Simulation summary

With PBEsol + Landauer transport, we obtain for O_i in the asymmetric Σ23 (40.5°) (5 -14 3)/(-5 -13 6) GB, bcc Mo (ML-potential energy ranking 54 of 86 (1 = lowest energy), solute loading 0.66 atoms per nm²) (remark: the same calculation in r2SCAN missed its lab check on pure metals' clean boundaries) a specific resistance added to the clean boundary's of 0.078 fΩ m², a specific resistance of 0.969 fΩ m², a mean electron reflection probability (incident from the (5 -14 3) grain) of 55.2 %, a mean electron reflection probability (incident from the (-5 -13 6) grain) of 54.6 % and a Landauer conductance per area of 0.5665 ×10¹⁵ S/m². Calculations on phosphorus at a Σ3 (112)[1-10] symmetrical tilt grain boundary in face-centered cubic copper (substitutional at Cu site, 3.19 solute atoms/nm²) with LAK + Landauer transport (remark: the same calculation in r2SCAN missed its lab check on pure metals' clean boundaries; may not be converged) yield a specific resistance added to the clean boundary's of 0.278 fΩ m², a specific resistance of 0.387 fΩ m², a mean electron reflection probability of 30.4 % and a Landauer conductance per area of 0.7837 ×10¹⁵ S/m².